Within MACE-MPA-0 (machine-learned potential), MgBi4O8 in P-1 is found to have a compression modulus of 77 GPa.
Within PET-OMAD-S (machine-learned potential), GaAlAsBi in Pmc21 is found to have a compression modulus of 50 GPa.
Within PBEsol, Ta2NbN3 in Ima2 is found to have a compression modulus of 319 GPa.
Within PBEsol, CsKO in R3m is found to have a compression modulus of 6 GPa.
Within PET-OMAD-S (machine-learned potential), tetragonal HfH2 is found to have a compression modulus of 155 GPa.
V2SiO5 in I41/amd was studied in MACE-MPA-0 (machine-learned potential), where its compression modulus equals 168 GPa.
Within MACE-MPA-0+D3(BJ) (machine-learned potential), YInSe3 in R3m is found to have a compression modulus of 36 GPa.
Within LDA, SrAuCuGe2 in I-4m2 is found to have a compression modulus of 91 GPa.
Within PET-OMat-S (machine-learned potential), YScGe in P4/nmm is found to have a compression modulus of 68 GPa.
Within PBEsol, CoPt5 in P4/mmm is found to have a compression modulus of 275 GPa.
Hf4AgCu in P4/mmm was studied in SevenNet-0 (machine-learned potential), where its compression modulus equals 121 GPa.
Hf5NbPd2 in I4/mmm was studied in PBEsol, where its compression modulus equals 144 GPa.